Pb6CdSTe6 (space group #160), biaxially strained by -1.5% in the (0001) plane
functional: r2SCAN meta-GGA
energy relative to the unstrained structure: 3.119 meV/atom
direction-averaged in-plane stress σip (positive for tension): -1.037 GPa

La2In2Se5S (space group #8)
functional: rVV10
bulk modulus B: 38 GPa

HfZrCoNi (space group #38), biaxially strained by +1% in the (001) plane
functional: r2SCAN meta-GGA
lowest Γ-point phonon frequency excluding acoustic modes (imaginary reported as negative): 108.7 cm⁻¹

SiSn (space group #44), under uniaxial strain of -3% in the [001] direction
functional: SCAN+rVV10
energy relative to the unstrained structure: 5.993 meV/atom
uniaxial stress σ (positive in tension): -2.369 GPa

NaZnSb (space group F-43m)
functional: DFT (PBEsol)
remark: doubtful: the gap is so narrow that the bands may be crossed or inverted
calculated smallest direct gap: 0.042 eV

TiRe2Mo (space group #225)
functional: r2SCAN meta-GGA
theoretical density: 14.23 g/cm^3
average nearest-neighbor distance: 2.694 angstrom
lattice constant a: 6.223 angstrom
average distance from the Re site to its 8 nearest neighbors: 2.694 angstrom

HfScTa4 (space group F-43m)
functional: HSE06 hybrid DFT
calculated VBM–CBM gap: 0.00 eV

SrMgPtGe2 (space group I-4m2)
functional: optB88-vdW
DOS within ~0.2 eV of EF: 0.356 states/eV per atom